Computed values

* TiFeMn₃N₄ [Cmm2]: r2SCAN (remark: the magnetic order is undecided) net magnetic moment 0.00 μB per atom
* La4SbO4I [P2/m]: r2SCAN+D4 formation energy -3.05 eV per atom
* Zr₂MgO₅ [Cmcm]: G0W0 with the Bethe-Salpeter equation (from r2SCAN) energy of the lowest direct exciton by G0W0 and the Bethe-Salpeter equation 6.01 eV, computed binding energy of the exciton that the optical gap counts 0.99 eV
* CrGa₂O₅ [C2/m]: r2SCAN+U formation energy -2.08 eV per atom
* MoMg₃N₄ [P2/c]: DD-RSH-CAM with spin-orbit coupling computed excess of the least direct gap over the band gap by DD-RSH-CAM 0.26 eV
* Lu2In3P5 [P21/c]: r2SCAN+rVV10 formation energy -0.86 eV per atom
* Sn₂Sr₆NF [Fm3̄m]: G0W0@HSE06 with spin-orbit coupling inversion energy by G0W0 (negative if inverted) 0.45 eV, margin of the class by G0W0 0.45 eV, lasting inversion energy by G0W0 0.45 eV
* TiHf₂N₄ [Cmc2₁]: r2SCAN formation energy -1.78 eV per atom
* TiV2N3 [P-3m1]: r2SCAN formation energy -1.49 eV per atom
* Ru₂P₂Se [Pbcn]: r2SCAN+rVV10 net magnetic moment 0.00 μB per atom
* HgReCl6 [P-31c]: r2SCAN+rVV10 largest atomic moment 1.75 μB, magnetisation 0.00 T, lead of parallel spins over the best other order -43 meV per magnetic atom
* TiTeF₈ [Pbca]: r2SCAN+rVV10 formation energy -2.96 eV per atom
* GaCuO₂ [Pna2₁]: r2SCAN+U+rVV10 net magnetic moment 0.00 μB per atom
* NbHfSi₂ [P1]: r2SCAN formation energy -0.65 eV per atom
* Z-phase TaCrN [P4/nmm]: PBEsol+DMFT at 600 K, paramagnetic mass enhancement by DMFT 1.17, electronic heat capacity coefficient γ by DMFT, per formula unit 2.6 mJ/(mol K²), instantaneous local moment by DMFT 1.87 μB, lasting local moment by DMFT 0.00 μB, paramagnet's gap by DMFT 0.0 eV
* GaMn₄Sb [P6̄m2]: r2SCAN bulk modulus 77 GPa